formula & symmetry & theory & remark & ΔH$_{mix}$ relative to GeSiO$_{4}$ (F222) and SnSiO$_{4}$ (F222) [meV/atom] \\
\hline
ordered Sn$_{0.25}$Ge$_{0.25}$Si$_{0.5}$O$_{2}$ & C2, no. 5 & r²SCAN & doubtful: it includes the strain energy of another functional's geometry & -2.195 \\